Simulation summary

| compound | symmetry | system | method | remark | E_vac − EF [eV] | lab value |
|---|---|---|---|---|---|---|
| TiNiGe(1 0 0) slab | Pnma | d_slab = 12.4 Å | PBE | - | 2.7 | - |
| TiWNi4 | C2/m | (100) surface, 11.7 Å film | WC | - | 4.3 | - |
| ZrN | P63/mmc | (10-10) surface, 5.5 Å film | PBE | - | 2.7 | ZrN (Fm-3m): work function = 3.9 eV |
| Mo | - | (110) film, around 9 angstroms thick, outermost molybdenum swapped out for tungsten | PBEsol | - | 5.0 | - |
| L10 NiFe(1 1 0) slab | - | d_slab = 10.7 Å | PBE | - | 4.6 | - |
| C | - | substitutional F atom in a sheet, 1 of 32 replaced | PW91 | doubtful | 4.9 | - |
| pyrite-type PtBi2(0 0 1) slab | - | d_slab = 13.4 Å | LDA | - | 4.2 | - |
| PdNiSi2(0 1 0) slab | Pmc21 | d_slab = 17.8 Å | PBE | - | 4.3 | - |
| Cu3Sn | - | (0001) film, thickness ≈ 9 Å | LDA | - | 4.9 | - |
| PdGe | - | (001) film, around 10 angstroms thick, outermost germanium swapped out for silicon | r2SCAN+rVV10 | - | 4.7 | - |
| Te-I(0001) slab | - | d_slab = 8.0 Å | PBEsol+D3 | - | 4.9 | Te (A8, P3121): work function = 4.76 eV (photoelectric) |
| ordered Hf0.5Ti0.5Ge(0 1 0) slab | Amm2 | d_slab = 5.7 Å | r2SCAN+rVV10 | - | 4.2 | - |